Calculated properties

1. Al-site Cl at the commensurate RuAl(110)/3C-SiC(111) heterointerface, Si-terminated on the SiC side, one solute atom per 1.64 nm², matched at 13:20 surface cells, rotated by 16.1°, SiC strained by 0.8% and -1.3%: r²SCAN (remark: this method missed its lab check; an idealized interface, with no sites tried inside the SiC; the host has moments that may be an artifact; includes a transfer of charge that parted faces wouldn't have) free-surface minus interface segregation energy per solute atom (Rice-Wang, negative = embrittling), with the solute on the SiC fracture surface -2.08 eV, change in interfacial work of separation ΔW_sep per area, solute on the SiC side after fracture -0.20 J/m^2
2. (2×1)-reconstructed Si(100) surface with each dimer atom capped by a single F, etch step (*O)(*Si)(*SiF)SiF + HF(g) → (*O)(*Si)SiF2 + *SiHF (HF breaking the Si-Si dimer bond; O inserted in one of its back bonds), 1.18 nm² cell: r2SCAN+rVV10 newly formed Si–F bond distance in the product state 1.58 angstrom, newly formed Si–H bond distance in the product state 1.48 angstrom